Within the relaxation of a second structure type (r2SCAN), NbRuSb half-Heusler is found to have a DFT bandgap change ΔE_g on going to the PbFCl-type phase of -0.57 eV and a volume change on transformation to the PbFCl-type structure of -6.5 %. LiFe3Ni12 [#229] was studied in r²SCAN, where its computed electronic band gap equals 0.0 eV. Within an optimally tuned hybrid with spin-orbit coupling, CaHgZn2S4 [#121] is found to have a computed electronic band gap of 3.2 eV. Within HSE06, VO [Pmmn] is found to have a net spin moment of 0.0 μ_B/atom. the Ca2PtSi2(001) surface [#71] was studied in r²SCAN, where its specific surface energy equals 0.9 J m-2. The (201) surface of BaIn6 [P4/nbm] was studied in r²SCAN, where its electron work function equals 3.8 eV. Within r2SCAN+rVV10, Rb2CaF4 [I4/mmm] is found to have an atomic volume of 19 Å3/atom. ZnBeGe2N4 [#82] was studied in r²SCAN, where its ε_∞ (r2SCAN) equals 5.29. AgMg2InTe4 [#121] was studied in r2SCAN+rVV10, where its bulk modulus B_0 equals 41 GPa. Within r2SCAN+rVV10, Y2SiTe [#166] is found to have an elastic shear modulus of 43 GPa and an elastic modulus of 105 GPa. SrV2O6 [Pnma] was studied in r2SCAN+U, where its computed E_g (direct) equals 3.17 eV. Within G0W0 with the Bethe-Salpeter equation (from r2SCAN), ZnTaO3 [P-1] is found to have a computed G0W0+BSE optical gap of 2.87 eV, a lowest direct exciton energy (G0W0+BSE) of 2.97 eV and a computed electron–hole binding energy counted in the optical gap E_opt of 0.36 eV. Within r2SCAN+rVV10, SrAlSiN3 [#4] is found to have a formation energy from the elements of -1.5 eV/atom. Within r²SCAN, CsClO4 [Pnma] is found to have an elastic shear modulus of 5 GPa and an elastic modulus of 14 GPa. Nd5Hf3N8 [R-3m] was studied in r²SCAN, where its atomic volume equals 15 Å3/atom. Within r²SCAN, cubic quadruple perovskite SrMn7O12 is found to have a computed electronic band gap of 0.0 eV.